Computed values

- AlN [P6₃mc], decohesion at a (101̄0) layer of sulfur atoms substituting for nitrogen, wurtzite structure, 1.62 S per nm² or 1 per 4 primitive cells of the plane, neutral cell, cut between atomic planes 1.79 Å apart, with Al and N outermost on both sides: DFT-r2SCAN largest atomic magnetic moment (at a rigid opening of 0.25 Å) 0.08 μB, largest atomic magnetic moment (at a rigid opening of 0.45 Å) 0.08 μB, largest atomic magnetic moment (at a rigid opening of 0.65 Å) 0.07 μB, largest atomic magnetic moment (at a rigid opening of 0.9 Å) 0.06 μB, largest atomic magnetic moment (at a rigid opening of 1.4 Å) 0.06 μB, largest atomic magnetic moment (at a rigid opening of 2.2 Å) 0.05 μB